DFT results

H interstitial near the 4H-SiC(11-20)/nitrided SiO2 interface, z = 2.3 Å into a-SiO2 (z = 0 at interface 1), nearest bonded atoms 1 N at q = +1 and 1 Si at q = -1 / DFT-r2SCAN (remark: one site in one model; a metastable level in HSE06; its depth differs with its charge; the same calculation in HSE06 missed its lab check) / Fermi level above the 4H-SiC VBM at which charge states 0 and -1 have equal formation energy 1.10 eV